r2SCAN meta-GGA predicts that hafnium dioxide (P42/mnm) (with the lattice vectors of TiO2) has a mean distance to the closest neighbouring atom of 1.949 Å and an average Hf-site bond length (6 nearest neighbors) of 1.962 Å.
GGA-PBE gives V5Mn5Si6 (P31m) (with the lattice vectors of Nb5Mn5Si6) a mean distance to the closest neighbouring atom of 2.492 Å and an avg. 1NN shell distance (V site) of 2.871 Å.
GGA-PBEsol predicts that a freestanding sheet of HfTiSe3Te has a mean distance to the closest neighbouring atom of 2.601 Å, a separation of the outermost nuclei along the surface normal of 3.365 Å, a lattice constant a of 3.618 Å, a cell parameter along the b axis of 6.331 Å and an average Ti-site bond length (6 nearest neighbors) of 2.630 Å.
GGA-PBEsol predicts that ZrVTa2Ti2C6 (P3m1) (-3% biaxial strain in the (0001) plane, other dimensions held) has a mean distance to the closest neighbouring atom of 2.129 Å, a d_min(Ti–first shell) of 2.104 Å and a d_max from Ti to its first coordination shell of 2.144 Å.
rev-vdW-DF2 predicts that ScGe2SbTe5 (P3m1) (+1.6% uniaxial strain along [1-100], other dimensions held) has a mean distance to the closest neighbouring atom of 2.931 Å, a d_min(Sb–first shell) of 2.973 Å and a d_max from Sb to its first coordination shell of 3.277 Å.
r2SCAN meta-GGA gives CuBiNF (P3m1) (with the lattice vectors of CuInNF) a mean distance to the closest neighbouring atom of 2.050 Å and an average Bi-site bond length (4 nearest neighbors) of 2.367 Å.
r2SCAN meta-GGA predicts that HfP2S6 (Fdd2) (+1% biaxial strain in (001), no Poisson relaxation) has a mean distance to the closest neighbouring atom of 2.078 Å, a d_min(S–first shell) of 2.013 Å and a d_max from S to its first coordination shell of 2.033 Å.
r2SCAN meta-GGA gives In5Al3N8 (C2/m) (+1% biaxial strain in (010), no Poisson relaxation) a mean distance to the closest neighbouring atom of 2.178 Å, a d_min(N–first shell) of 2.121 Å and a d_max from N to its first coordination shell of 2.356 Å.
GGA-PBEsol predicts that Ba4Ti2PtO10 (Cmce) (under uniaxial strain of +3% in the [010] direction, other dimensions fixed) has a mean distance to the closest neighbouring atom of 2.125 Å, a d_min(O–first shell) of 1.787 Å and a d_max from O to its first coordination shell of 2.041 Å.
GGA-PBEsol gives titanium monoaluminide (P2/m) ([001], [010] shear strain component = +1.5%) a mean distance to the closest neighbouring atom of 2.700 Å, a d_min(Ti–first shell) of 2.729 Å and a d_max from Ti to its first coordination shell of 3.276 Å.
r2SCAN meta-GGA predicts that lead zirconium oxide (I4/m) (with the lattice vectors of PbTiO3) has a mean distance to the closest neighbouring atom of 2.022 Å and an average Zr-site bond length (4 nearest neighbors) of 1.986 Å.
GGA-PBEsol predicts that Fe5CoNi2B8 (Pm) (under uniaxial strain of +2% in the [100] direction, other dimensions fixed) has a mean distance to the closest neighbouring atom of 1.954 Å, a d_min(Co–first shell) of 2.097 Å and a d_max from Co to its first coordination shell of 2.131 Å.
GGA-PBE gives fluorite-type platinum dialuminide (+2% biaxial strain in (001), no Poisson relaxation) a mean distance to the closest neighbouring atom of 2.609 Å, a d_min(Al–first shell) of 2.609 Å and a d_max from Al to its first coordination shell of 2.609 Å.
r2SCAN meta-GGA predicts that ZrAl5C6 (C2/m) ([010], [001] shear strain component = +3%) has a mean distance to the closest neighbouring atom of 2.122 Å, a d_min(C–first shell) of 2.084 Å and a d_max from C to its first coordination shell of 2.248 Å.
GGA-PBEsol gives Fe6Ga2C (P4/mmm) (-3.6% biaxial strain in (100), no Poisson relaxation) a mean distance to the closest neighbouring atom of 2.105 Å, a d_min(Ga–first shell) of 2.474 Å and a d_max from Ga to its first coordination shell of 2.617 Å.
rVV10 predicts that VMoCl6 (P-31m) (with the lattice vectors of VMoBr6) has a mean distance to the closest neighbouring atom of 2.436 Å and an average Cl-site bond length (2 nearest neighbors) of 2.447 Å.